Calculations on Zn₂SnO₄ (P₄₁₂₂), with 12.5% of Sn replaced by W (1.5 × 10^21 cm^-3) (neutral dopants in a periodic supercell, undoped r2SCAN lattice parameters, without SOC) with TASK on r2SCAN geometries (remark: not checked against measurements) yield a calculated mean energy of the majority-spin W d level in the gap (above the valence band edge) of 2.81 eV, a calculated bottom of the majority-spin W d level in the gap (above the valence band edge) of 2.68 eV, a calculated top of the majority-spin W d level in the gap (above the valence band edge) of 2.94 eV, a filling of the majority-spin W d level in the gap of 100 % and a share on W of the majority-spin W d level in the gap of 73 %.